DFT (r2SCAN) run on monoclinic hafnium dioxide in P21/c, no. 14, Ir in an interstitial position (Ir_i), net magnetization 0 μB (q = +3), 1 μB (q = +2) (remark: a lower electronic state was found; the host also self-traps holes; such energies were too low in their lab check) finished: vertical photoionization energy for hole emission from charge state +3 = 3.50 eV